Calculated properties

PBEsol gives a 2D sheet of ordered NbSe0.5Te1.5 a lattice constant a of 3.550 Å, a lattice constant b of 6.215 Å, a mean distance to the nearest neighbour of 2.671 Å, a height between the outermost atoms of 3.770 Å and a mean distance from Se to its 3 nearest neighbours of 2.561 Å. PBE+D3(BJ) gives WMoS2Te2 (space group P3m1) a lattice constant a of 3.313 Å and a lattice constant c of 25.82 Å.